First-principles data

Calculations on KB₃S₅ in P1 with hybrid DFT (HSE06) (remark: without LO-TO splitting) yield an ω_max(Γ) of 988 cm^-1.